DFT results

compound  system  theory  remark  result
the reaction N2H4* → NH2NH* + H* on Mo(321) precovered with 1.2 PhEt per nm²  1.67 nm² cell, PhEt: ethylbenzene  harmonic transition-state theory on r2SCAN+rVV10//rev-vdW-DF2  the same calculation in rev-vdW-DF2 missed its lab check on clean surfaces' barriers  log₁₀ of the forward rate constant kf (s⁻¹) at 200 °C 9.2; log₁₀ of the forward rate constant kf (s⁻¹) at 300 °C 9.9; log₁₀ of the forward rate constant kf (s⁻¹) at 400 °C 10.4; log10(k_rev/s⁻¹) at 300 °C, per site at unit coverages -3.0
the reaction CHCHCHC* + O* → CCHCHC* + OH* on Rh(100)  -  harmonic transition-state theory on RPBE//rev-vdW-DF2  -  log10 of the forward rate coefficient in s⁻¹ per surface site at 200 °C, for unit coverages of the reactants 4.8; log10 of the forward rate coefficient in s⁻¹ per surface site at 300 °C, for unit coverages of the reactants 6.2; log10 of the forward rate coefficient in s⁻¹ per surface site at 400 °C, for unit coverages of the reactants 7.2; log10(k_rev/s⁻¹) at 300 °C, per site at unit coverages 1.9
elementary step AlH(CH3)2* → Al(CH3)2* + H* on NiAl(110) (Al/Ni termination, CH3 precoverage 5.3 nm⁻²)  slab area 0.94 × 10⁻¹⁴ cm² per cell  harmonic transition-state theory on RPBE//rev-vdW-DF2  -  log₁₀ of the forward rate constant kf (s⁻¹) at 200 °C 10.8; log₁₀ of the forward rate constant kf (s⁻¹) at 300 °C 11.3; log₁₀ of the forward rate constant kf (s⁻¹) at 400 °C 11.6; log10(k_rev/s⁻¹) at 300 °C, per site at unit coverages 9.8; log10 γ (reaction probability per gas-phase collision with the surface, no blocking by the layer, 300 °C) -0.1
elementary step CC(O)CCHO* + * → CC(O)CCO* + H* on Ir(100)  -  harmonic transition-state theory on rev-vdW-DF2  this method missed its lab check on barriers  log₁₀ of the forward rate constant kf (s⁻¹) at 200 °C 3.7; log₁₀ of the forward rate constant kf (s⁻¹) at 300 °C 5.5; log₁₀ of the forward rate constant kf (s⁻¹) at 400 °C 6.7; log10(k_rev/s⁻¹) at 300 °C, per site at unit coverages 4.4
elementary step SiH3N(CH3)2* → SiH2N(CH3)2* + H* over Ni/Si-terminated NiSi(111) with 7.8 Ni adatoms per nm²  slab area 1.16 × 10⁻¹⁴ cm² per cell  harmonic transition-state theory on RPBE//rev-vdW-DF2  an adsorbed state may be short-lived; it may split as it lands; may be too fast, as any rise to the separated fragments isn't counted  log₁₀ of the forward rate constant kf (s⁻¹) at 200 °C 13.0; log₁₀ of the forward rate constant kf (s⁻¹) at 300 °C 13.1; log₁₀ of the forward rate constant kf (s⁻¹) at 400 °C 13.1
reaction TaHCp2(NH)* + H* → TaCp2(NH)* + H2* on N-terminated ε-TaN(10-11)  -  harmonic transition-state theory on optB88-vdW//rev-vdW-DF2  the same calculation in rev-vdW-DF2 missed its lab check on barriers; the barrier may be far too high, as the path may not begin at the reactant's lowest pose; the path's real top is probably higher; probably too high; only an estimate, as no saddle converged; a reactant or product has no intact minimum  log10 of the forward rate coefficient in s⁻¹ per surface site at 200 °C, for unit coverages of the reactants -3.3; log10 of the forward rate coefficient in s⁻¹ per surface site at 300 °C, for unit coverages of the reactants 0.2; log10 of the forward rate coefficient in s⁻¹ per surface site at 400 °C, for unit coverages of the reactants 2.6
Hf(NH2)Cl2* → Hf(HCl)(NH)Cl* on Hf/N-terminated HfN(100)  -  harmonic transition-state theory on rev-vdW-DF2  this method missed its lab check on barriers; the path's real top is probably higher; only an estimate, as no saddle converged  log₁₀ of the forward rate constant kf (s⁻¹) at 200 °C -7.6; log₁₀ of the forward rate constant kf (s⁻¹) at 300 °C -3.6; log₁₀ of the forward rate constant kf (s⁻¹) at 400 °C -0.9; base-10 logarithm of the reverse reaction rate constant in s⁻¹ at 300 °C 12.7
the reaction acac* → CH3CCHC(CH3)O* + O* on Al/Ru-terminated RuAl(110)  acac: acetylacetonate  harmonic transition-state theory on rev-vdW-DF2  this method missed its lab check on barriers  log₁₀ of the forward rate constant kf (s⁻¹) at 200 °C 8.3; log₁₀ of the forward rate constant kf (s⁻¹) at 300 °C 9.1; log₁₀ of the forward rate constant kf (s⁻¹) at 400 °C 9.8; log10(k_rev/s⁻¹) at 300 °C, per site at unit coverages 3.7
TiSi2(111) surface reaction SiH3N(CH3)2* → SiH2N(CH3)2* + H* (C54 structure, Si-terminated slab, 5.9 at./nm² of preadsorbed I)  slab area 1.36 × 10⁻¹⁴ cm² per cell  harmonic transition-state theory on rev-vdW-DF2  this method missed its lab check on clean surfaces' barriers; an adsorbed state may be short-lived; the layer has a lower arrangement that the search missed; the saddle has no imaginary mode on a rigid slab; the surface itself rearranges; may be too fast, as any rise to the separated fragments isn't counted  log₁₀ of the forward rate constant kf (s⁻¹) at 200 °C 2.1; log₁₀ of the forward rate constant kf (s⁻¹) at 300 °C 3.4; log₁₀ of the forward rate constant kf (s⁻¹) at 400 °C 4.3
reaction RhF6* → RhF5* + F* on Si-terminated MnP-type RhSi(011) (axes b < a < c) precovered with 3.8 N(CH3)2 per nm²  slab area 1.58 × 10⁻¹⁴ cm² per cell  harmonic transition-state theory on r2SCAN+rVV10//rev-vdW-DF2  the same calculation in rev-vdW-DF2 missed its lab check on clean surfaces' barriers; the layer rearranges into a higher form than its reference, and a lower one may exist; may be too fast, as any rise to the separated fragments isn't counted  log₁₀ of the forward rate constant kf (s⁻¹) at 200 °C 9.6; log₁₀ of the forward rate constant kf (s⁻¹) at 300 °C 10.1; log₁₀ of the forward rate constant kf (s⁻¹) at 400 °C 10.5
Ti(CH3)Cl3* dissociation to TiCl3* and CH3* on the Al-terminated Al3Ti(110) surface at a precoverage of 10.7 C nm⁻²  slab area 1.4 × 10⁻¹⁴ cm² per cell  harmonic transition-state theory on r2SCAN+rVV10//rev-vdW-DF2  the same calculation in rev-vdW-DF2 missed its lab check on clean surfaces' barriers; the surface itself rearranges; the layer rearranges into a lower form than its reference; an adsorbed state may be short-lived; it may split as it lands; the layer has a lower arrangement that the search missed; counts from the reactant's rearranged layer; the top may be too high, as its layer is in a higher form than the reactant's; may include a further rebuilding of the surface  log₁₀ of the forward rate constant kf (s⁻¹) at 200 °C 6.6; log₁₀ of the forward rate constant kf (s⁻¹) at 300 °C 7.8; log₁₀ of the forward rate constant kf (s⁻¹) at 400 °C 8.7
elementary step CH2N* → CH2* + N* on the Al/Cu-terminated η2-CuAl(001) surface, with cell axes ordered b < c < a  -  harmonic transition-state theory on r2SCAN+rVV10//rev-vdW-DF2  the same calculation in rev-vdW-DF2 missed its lab check on barriers; a structure isn't fully relaxed  log₁₀ of the forward rate constant kf (s⁻¹) at 200 °C -4.3; log₁₀ of the forward rate constant kf (s⁻¹) at 300 °C -1.2; log₁₀ of the forward rate constant kf (s⁻¹) at 400 °C 1.0